Calculated properties

Formula  Space group  Case  Method  Result
D019 Fe3Ge  P63/mmc  Pb substituting for Ge, 16.7% Pb  PBEsol  near-Fermi-level density of states (DOS, window half-width ≈ 0.4 eV) 0.828 states/eV per atom; spin polarization near the Fermi level -25.39 %; M_tot per cell 37.79 Bohr magnetons; maximum local spin moment 2.164 Bohr magnetons
tetragonal ordered SrSe₀.₈Te₀.₂  I4/m  (100) facet, 5.0 Å film  PBEsol  theoretical direct gap E_g,dir 2.492 eV
PdNi3N  Cm  neutral N vacancy (4-fold site), 30-atom cell, from the pure elements  PET-OMat-S (machine-learned potential)  formation energy 0.07 eV
monoclinic ScZr₄  C2/m  Ti_Zr center, 1 in 24  r2SCAN  lattice parameter a 10.15 angstrom; lattice constant b 4.503 angstrom; cell length c 7.184 angstrom; mean dopant–neighbour distance over the 12 closest atoms 3.156 angstrom; relative change in volume per atom -0.883 %